Computed values

Q: What does rev-vdW-DF2 give for atomic H on Cp-precovered Ru(10-15) (1.8 Cp/nm²) (1.69 nm² cell)?
A: The net Bader charge on the adsorbate is -0.29 e, the work function change on adsorption is 0.01 eV and the highest harmonic wavenumber of the adsorbate is 1127 cm-1.